## IGZO (InGaZnO4) (P2/m), Sn_{In}–O_{i} complex, Ga and Zn ordered in rows, charge +1, on the In site with 6 O at 2.15 to 2.21 Å and the O site with 1 Ga at 1.94 Å and 3 In at 2.21 to 2.23 Å, atom: O with 1 O at 1.45 Å, 1 Ga at 1.91 Å and 1 In at 2.18 Å, part of the defect
PBEsol ΔSCF on r²SCAN geometries results
remark: such values missed their lab check
O 1s core-level shift with respect to the site-averaged pristine bulk value: 2.11 eV

## α-cristobalite SiO2 (101) with silanol number αOH = 4.9 nm⁻² (single silanols), O atom (in a molecule with no bond to the surface; bonded to H and C; donating an H bond to O) of intact adsorbed tBuCOOH, coverage 0.61 per nm²
HSE06 ΔSCF on r²SCAN+rVV10 geometries results
remark: not checked against measurements
core-level O 1s binding-energy shift (relative to O bonded to H and C in gaseous tBuCOOH): -0.46 eV